First-principles data

Calculations on an In atom (neighbours O at 2.14, 2.14, 2.17, 2.18 and 2.23 Å; nearest metal Zn at 2.88 Å; 4.31 Å from the defect) at an O vacancy holding one H (charge 0; as H on metal; the missing O was bonded to 2 In, 1 Ga and 1 Zn; nearest metals In at 1.7 Å, Zn at 1.9 Å, Ga at 2.5 Å, In at 2.7 Å and Zn at 3.9 Å) in non-crystalline In–Ga–Zn oxide with [In]:[Ga]:[Zn] = 1:2:1 with HSE06 on r2SCAN geometries (remark: a learned potential made the glass; this form is never the stable one in HSE06) yield an atomic s spin population ρs in the PAW sphere of 0.003 electrons, a spin-up minus spin-down p occupancy of the atom's PAW sphere of -0.001 electrons and a d contribution to the atomic spin moment inside the PAW sphere of 0.001 electrons. With LAK on r2SCAN geometries, we obtain for an H atom (nearest O at 0.974 and 2.12 Å; its O has Zn at 2.06 Å (which has 4 O), Zn at 2.08 Å (5 O), In at 2.23 Å (7 O)) at an O vacancy holding two H (charge +1; as one H on metal and a hydroxyl; the missing O was bonded to 1 In and 2 Ga; nearest metals Ga at 2.0 Å, Ga at 2.2 Å, In at 2.3 Å, Zn at 2.9 Å and Zn at 3.0 Å) in InGaZnO4 (amorphous) (remark: a learned potential made the glass; it may ionize in a larger cell; this form is never the stable one in HSE06) an atomic s spin population ρs in the PAW sphere of -0.003 electrons. Calculations on a Zn atom (neighbours O at 1.89, 1.90 and 2.00 Å; nearest metal Zn at 2.65 Å; 1.94 Å from the defect) at an O vacancy (charge +1; the missing O was bonded to 4 Zn; nearest metals Zn at 1.8 Å, Zn at 1.9 Å, Zn at 2.0 Å, Zn at 2.4 Å and Zn at 3.1 Å) in amorphous Ga-Zn-O with Ga:Zn = 1:5 with HSE06 on r2SCAN geometries (remark: a learned potential made the glass; this form is never the stable one in HSE06) yield an atomic s spin population ρs in the PAW sphere of 0.047 electrons, a spin-up minus spin-down p occupancy of the atom's PAW sphere of 0.059 electrons and a d contribution to the atomic spin moment inside the PAW sphere of 0.014 electrons. With HSE06 on r2SCAN geometries, we obtain for a Zn atom (neighbours O at 1.93, 2.01, 2.05 and 2.06 Å; H at 1.73 Å; nearest metal Zn at 2.97 Å; 1.73 Å from the defect) at interstitial H (charge 0; as H on metal; nearest metals Zn at 1.7 Å, Zn at 2.0 Å, Ga at 3.0 Å, Ga at 3.1 Å and Ga at 3.1 Å) in amorphous Ga-Zn-O with Ga:Zn = 1:1 (remark: a learned potential made the glass; this form is never the stable one in HSE06) an atomic s spin population ρs in the PAW sphere of -0.001 electrons, a spin-up minus spin-down p occupancy of the atom's PAW sphere of 0.009 electrons and a d contribution to the atomic spin moment inside the PAW sphere of 0.084 electrons. With HSE06 on r2SCAN geometries, we obtain for an In atom (neighbours O at 2.08, 2.09, 2.13, 2.24 and 2.27 Å; nearest metal Ga at 2.99 Å; 2.59 Å from the defect) at an O vacancy (charge +1; the missing O was bonded to 3 In and 1 Ga; nearest metals Ga at 1.8 Å, In at 2.4 Å, In at 2.5 Å, In at 2.6 Å and Zn at 3.0 Å) in non-crystalline In–Ga–Zn oxide with [In]:[Ga]:[Zn] = 1:3:2 (remark: a learned potential made the glass; this form is never the stable one in HSE06) an atomic s spin population ρs in the PAW sphere of 0.005 electrons, a spin-up minus spin-down p occupancy of the atom's PAW sphere of 0.001 electrons and a d contribution to the atomic spin moment inside the PAW sphere of 0.001 electrons. Calculations on an H atom (neighbours Zn at 1.70 Å (which has 5 O), In at 2.07 Å (4 O), In at 2.43 Å (5 O); nearest O at 2.40 and 2.41 Å) with the most spin in its sphere at interstitial H (charge 0; as H on metal; nearest metals Zn at 1.7 Å, In at 2.1 Å, In at 2.4 Å, In at 3.0 Å and In at 3.3 Å) in amorphous In-Zn-O with In:Zn = 1:1 with r²SCAN (remark: a learned potential made the glass; the structure isn't a minimum in HSE06; this form is never the stable one in HSE06) yield an atomic s spin population ρs in the PAW sphere of 0.158 electrons. With HSE06 on r2SCAN geometries, we obtain for a Ga atom (neighbours O at 1.78, 1.86, 1.87 and 1.89 Å; nearest metal Ga at 3.14 Å; 6.7 Å from the defect) at an O vacancy holding one H (charge 0; as H on metal; the missing O was bonded to 3 Ga; nearest metals Ga at 1.7 Å, Ga at 1.8 Å, Ga at 2.4 Å, Ga at 3.0 Å and Ga at 3.2 Å) in amorphous Ga2O3 (remark: a learned potential made the glass; this form is never the stable one in HSE06) an atomic s spin population ρs in the PAW sphere of 0.002 electrons, a spin-up minus spin-down p occupancy of the atom's PAW sphere of 0.004 electrons and a d contribution to the atomic spin moment inside the PAW sphere of 0.002 electrons. With LAK on r2SCAN geometries, we obtain for an In atom (neighbours O at 2.04, 2.09, 2.11, 2.15 and 2.32 Å; nearest metal Zn at 3.16 Å; 5.11 Å from the defect) at an O vacancy (charge +1; the missing O was bonded to 3 In and 1 Zn; nearest metals Zn at 1.7 Å, In at 2.1 Å, In at 2.4 Å, In at 2.7 Å and In at 3.4 Å) in non-crystalline In–Ga–Zn oxide with [In]:[Ga]:[Zn] = 3:1:2 (remark: a learned potential made the glass; it may ionize in a larger cell; this form is never the stable one in HSE06) an atomic s spin population ρs in the PAW sphere of 0.003 electrons, a spin-up minus spin-down p occupancy of the atom's PAW sphere of 0.001 electrons and a d contribution to the atomic spin moment inside the PAW sphere of 0.000 electrons.